Within GGA-PBEsol, Ti5Ru4Pd (P4/mmm, No. 123) is found to have a bulk modulus B of 218 GPa. ScPd6Pb2 (P-62m, No. 189) was studied in PET-OMAD-S (machine-learned potential), where its bulk modulus B equals 126 GPa. Within PET-MAD-S 1.6 (machine-learned potential), Ca2IrRhGa (C2) is found to have a bulk modulus B of 88 GPa. Within PET-OMat-S (machine-learned potential), Ga4Al3P7 (I-4m2, No. 119) is found to have a bulk modulus B of 78 GPa. Within GGA-PBEsol, InAlPAs (P2221, No. 17) is found to have a bulk modulus B of 70 GPa. Within MACE-MPA-0 (machine-learned potential), CuPSe (Pnma) is found to have a bulk modulus B of 54 GPa. Within PET-MAD-S 1.6+D3(BJ) (machine-learned potential), PNF2 (Cmc21, No. 36) is found to have a bulk modulus B of 19 GPa. MgZrPdCu (F-43m) was studied in EAM (force field), where its bulk modulus B equals 114 GPa. Within EAM (force field), Cu8Pt3 (C2/m, No. 12) is found to have a bulk modulus B of 161 GPa. Nb2Ni2GeSi (Pmc21, No. 26) was studied in GGA-PBEsol, where its bulk modulus B equals 216 GPa. Within DFT-LDA, ScBi3S6 (R-3) is found to have a bulk modulus B of 61 GPa. Ge3SnPb4 (Cm, No. 8) was studied in SevenNet-l3i5 (machine-learned potential) (remark: doubtful: it relaxed to a cell whose proportions differ from the given one's by over 8%), where its bulk modulus B equals 37 GPa. Within PET-OMAD-S (machine-learned potential), Mg4ZnSn3 (P4/mmm, No. 123) is found to have a bulk modulus B of 48 GPa. TaNb2Si5Ge (P1, No. 1) was studied in GGA-PBEsol, where its bulk modulus B equals 186 GPa. Within HSE06 hybrid DFT, Cs2CuAs (Cmcm, No. 63) is found to have a bulk modulus B of 17 GPa. Ge5SiC (Imm2, No. 44) was studied in GGA-PBEsol, where its bulk modulus B equals 89 GPa. Within PET-MAD-S 1.6 (machine-learned potential), In4GaAs5 (I4/m, No. 87) is found to have a bulk modulus B of 66 GPa. Ta4Re3Ir (Pmmm, No. 47) was studied in PET-OMAD-S (machine-learned potential), where its bulk modulus B equals 277 GPa. Fe2PtB2 (P4/mbm, No. 127) was studied in SevenNet-l3i5 (machine-learned potential), where its bulk modulus B equals 281 GPa. Ca4PoTe3 (Pm-3m, No. 221) was studied in GAM, where its bulk modulus B equals 31 GPa. Cu4In2SnBi (Pmm2, No. 25) was studied in MACE-MPA-0 (machine-learned potential), where its bulk modulus B equals 65 GPa. Within r2SCAN meta-GGA, IrRhGa8Al2 (I422, No. 97) is found to have a bulk modulus B of 107 GPa. VGeO4 (I41md) was studied in PET-OMat-S (machine-learned potential), where its bulk modulus B equals 219 GPa. Within MACE-MPA-0 (machine-learned potential), Ti4Nb4Mo4CoCu3 (P-43m, No. 215) is found to have a bulk modulus B of 176 GPa. Ta2Nb2V3C7 (R-3m, No. 166) was studied in PET-OMat-S (machine-learned potential), where its bulk modulus B equals 287 GPa. Within PET-MAD-S 1.6 (machine-learned potential), La3AuGa2 (P4/mmm) is found to have a bulk modulus B of 54 GPa. Co3Pt (I4/mmm, No. 139) was studied in MACE-MPA-0 (machine-learned potential), where its bulk modulus B equals 221 GPa. Sc6Ir5Pt (Cmmm) was studied in GGA-PBEsol, where its bulk modulus B equals 178 GPa. BaAlGa3O7 (P63, No. 173) was studied in HSE06 hybrid DFT, where its bulk modulus B equals 152 GPa. Y8CoAu2 (C2/m) was studied in PET-OMat-S (machine-learned potential), where its bulk modulus B equals 54 GPa. Within MACE-MPA-0 (machine-learned potential), Mn2Ag2AlS6 (C2/m, No. 12) is found to have a bulk modulus B of 45 GPa. Within GGA-PBEsol, YMnGe (P4/nmm, No. 129) is found to have a bulk modulus B of 98 GPa.